DFT results

crystal	case	functional	remark	result
Cl_O defect in a-In-Ga-Zn-O with a cation ratio of In:Ga:Zn = 10:1:1	site-averaged value	DFT (r2SCAN)	a learned potential made the glass; not checked against measurements; a lower hop is often missed; one hop doesn't show how mobile it is	smallest single-hop migration energy barrier for Cl at charge +1 1.69 eV
an interstitial N2 molecule in amorphous In-Zn oxide (In:Zn = 5:1)	mean over sites beside voids	DD-PBE0	a learned potential made the glass; not checked against measurements; a lower hop is often missed; one hop doesn't show how mobile it is	smallest site-to-site hopping barrier of N2 (one hop, charge 0) 1.76 eV
F_i defect in amorphous In-Zn oxide, cation ratio In:Zn = 2:1	site-averaged value	HSE06 (relaxed in HSE06)	a learned potential made the glass; not checked against measurements; a lower hop is often missed; one hop doesn't show how mobile it is	smallest single-hop migration energy barrier for F at charge -1 0.98 eV
(O2)_i in amorphous In–Ga–Zn–O (In:Ga:Zn = 1:4:1)	mean over near-void sites	HSE06 (relaxed in HSE06)	a learned potential made the glass; not checked against measurements; it may sooner change its charge at most sites; a lower hop is often missed; one hop doesn't show how mobile it is	smallest site-to-site hopping barrier of O2 (one hop, charge 0) 2.24 eV